Simulation summary

We ran DFT (r2SCAN) on KNbMoO6 (No. 143) and found that its me* (∥ ab) is 3.9 mₑ.

We ran DFT (r2SCAN) on Ba2SrIn3 (No. 65) (remark: metallic, and in good metals electrons carry most of the heat) and found that its K/G is 1.79, its speed of sound (longitudinal) is 2.96 km s⁻¹, its shear-wave speed cs is 1.68 km s⁻¹, its average acoustic velocity is 1.87 km s⁻¹, its Debye temp. is 167 K and its minimum lattice thermal conductivity κ_min is 0.32 W/mK.